PW6B95-D3(BJ)//ωB97X-D3(BJ) run on gas-phase abstraction WH2Cp2 + NH2 → WHCp2 + NH3 (remark: the same calculation in ωB97M-V missed its lab check on activation energies; strong spin-orbit coupling is left out) finished: enthalpy barrier at 298 K with respect to the free reactants on the doublet potential energy surface = -11.1 kJ/mol
CCSD(T)//PBE0-D3(BJ) run on gas-phase reaction Ru(allyl)2(CO)2 + H2 → Ru(allyl)H(CO)2 + propene (remark: not checked against measurements; oxidative addition wasn't searched) finished: ΔH‡ (298 K), one step, relative to separated reactants = 116.2 kJ/mol
r2SCAN-D4//ωB97X-D3(BJ) run on gas-phase reaction Si(CH3)3(NHSi(CH3)3) + Si(OH)2(OSiH3)2 → Si(CH3)3(OSi(OH)(OSiH3)2) + Si(CH3)3(NH2), second reactant: a molecular model of a geminal silanol; surface modeled: silica (remark: not checked against measurements) finished: H(TS) − H(separated reactants) at 298 K on the singlet (S = 0) surface = 51.6 kJ/mol
ωB97M(2)//PBE0-D3(BJ) run on gas-phase reaction InH2(OEt) → InH2(OH) + C2H4 (remark: not checked against measurements) finished: ΔH‡ (298 K), one step = 253.6 kJ/mol
ωB97M-V//PBE0-D3(BJ) run on the gas-phase reaction Se(NEtMe)2 + H2O → Se(NEtMe)(OH) + HNEtMe (remark: not checked against measurements; the barrier from the reactants' complex may be much higher) finished: ΔH‡ (298 K), one step, relative to separated reactants = 123.8 kJ/mol, one-step free-energy barrier at T = 298 K and p = 1 bar, measured from the isolated reactants = 171 kJ/mol, one-step free-energy barrier at T = 500 K and p = 1 bar, measured from the isolated reactants = 203 kJ/mol, one-step free-energy barrier at T = 700 K and p = 1 bar, measured from the isolated reactants = 235 kJ/mol
RPBE//PBE0-D3(BJ) run on the gas-phase reaction Al(CH3CH(CH2)CH3)2(iPr-amd) → Al(CH3CH(CH2)CH3)(iPr-amd)(CH3) + CH3CHCH2, iPr-amd: N,N'-diisopropylacetamidinate (remark: the same calculation in ωB97M-V missed its lab check on main-group barriers) finished: enthalpy of activation at 298 K for a single step = 226.5 kJ/mol
PW6B95-D3(BJ)//ωB97X-D3(BJ) run on gas-phase protolysis NiCp2 + CH3OH → Ni(CH3O)Cp + CpH (remark: the same calculation in ωB97M-V missed its lab check on activation energies) finished: ΔH‡ (298 K, triplet path, vs. separated reactants) = 101.4 kJ/mol
ωB97M-V//ωB97X-D3(BJ) run on the gas-phase reaction Hf(CH3O)3Cp + SiH3NHSiH3 → Hf(N(SiH3)2)(CH3O)2Cp + CH3OH, second reactant: a molecular model of an imide bridge; surface modeled: silicon nitride (remark: not checked against measurements; the saddle lies below the separated products) finished: H(TS) − H(separated reactants) at 298 K on the singlet (S = 0) surface = 19.2 kJ/mol
r2SCAN-D4//PBE0-D3(BJ) run on gas-phase reaction W(OtBu)6 + H2O → W(OH)(OtBu)5 + tBuOH (remark: not checked against measurements; the barrier from the reactants' complex may be much higher) finished: ΔH‡ (298 K), one step, relative to separated reactants = 146.1 kJ/mol
PBE0-D3(BJ) run on gas-phase reaction InMe2(OiPr) + HF → InMeF(OiPr) + CH4 (remark: not checked against measurements; the barrier from the reactants' complex may be much higher) finished: ΔH‡ (298 K), one step, relative to separated reactants = 16.3 kJ/mol, ΔS^‡ of the elementary step at 298 K and 1 bar, vs. separated reactants = -149 J/(mol K)
PW6B95-D3(BJ)//ωB97X-D3(BJ) run on gas-phase protolysis Ir(C2H4)2Cp + HI → Ir(C2H4)2I + CpH (remark: the same calculation in ωB97M-V missed its lab check on activation energies) finished: H(TS) − H(separated reactants) at 298 K on the singlet (S = 0) surface = 91.2 kJ/mol
PBE0-D3(BJ)//ωB97X-D3(BJ) run on gas-phase addition of NH₃ to Nb((CH₃)₃CN)(N(CH₃)₂)3 to give Nb((CH₃)₃CNH)(N(CH₃)₂)3(NH₂) (with NH₃ as the second reactant) (remark: not checked against measurements) finished: H(TS) − H(separated reactants) at 298 K on the singlet (S = 0) surface = 67.0 kJ/mol
ωB97M-V//PBE0-D3(BJ) run on gas-phase reaction MoEt5 → MoHEt4 + C2H4 (remark: not checked against measurements) finished: ΔH‡ (298 K), one step = 92.0 kJ/mol, one-step activation free energy at 298 K and 1 bar = 93 kJ/mol, one-step activation free energy at 500 K and 1 bar = 94 kJ/mol, one-step activation free energy at 700 K and 1 bar = 95 kJ/mol
PW6B95-D3(BJ)//ωB97X-D3(BJ) run on the gas-phase abstraction Ir(EtCp)(chd) + H → Ir(cyclo[C(CH2CH2)CHCHCHCH])(chd) + H2, chd: 1,3-cyclohexadiene (remark: the same calculation in ωB97M-V missed its lab check on activation energies) finished: enthalpy barrier at 298 K with respect to the free reactants on the doublet potential energy surface = 31.0 kJ/mol
PBE0-D3(BJ) run on the gas-phase reaction ZnCl(OiPr) → ZnHCl + Me2CO (remark: not checked against measurements) finished: ΔH‡ (298 K), one step = 128.5 kJ/mol, Δ‡S (one step, 298 K, 1 bar) = -6 J/(mol K)
ωB97M-V//PBE0-D3(BJ) run on the gas-phase reaction B(NEtMe)3 + NH3 → B(NH2)(NEtMe)2 + HNEtMe (remark: not checked against measurements; the barrier from the reactants' complex may be much higher) finished: ΔH‡ (298 K), one step, relative to separated reactants = 117.9 kJ/mol, one-step free-energy barrier at T = 298 K and p = 1 bar, measured from the isolated reactants = 165 kJ/mol, one-step free-energy barrier at T = 500 K and p = 1 bar, measured from the isolated reactants = 196 kJ/mol, one-step free-energy barrier at T = 700 K and p = 1 bar, measured from the isolated reactants = 227 kJ/mol